crystal; space group; system; method; near-Fermi-level density of states (DOS, window half-width ≈ 0.4 eV) [states/eV per atom]
Zr6GaSb2; P-62m; -; rSCAN; 0.430
Au4Pt; I4/m; neutral Pt_i, 30 atoms/cell; PBEsol; 0.429
W3Mo3Al2; R32; Ge substituting for Al, 1 in 8; HSE06; 0.348
Zn3AuPd2; P4/mmm; Ag_Pd, Ag doping level: 12.5%; HSE06; 0.270
Ta2Ru5Co; P4/mmm; Nb substituting for Ta (next to 4 Co and 8 Ru), 12.5% Nb; mBEEF; 1.058
Nb4N5; I4/m; Sn_Nb, substituted fraction x = 1/16; r2SCAN+SOC; 0.202
Zr5Ge3O; P63/mcm; neutral V_O, 36 atoms/cell; LDA; 0.465
SrNi2Ge; P63/mmc; Cu substituting for Ni, 1 in 16; PBEsol; 0.599